Calculated properties

formula, space group, system, theory, remark, E_vac − E_CBM [eV]
ClHf2PS2, Pm, "2D sheet, 2 monolayers", optB86b-vdW, doubtful, 5.35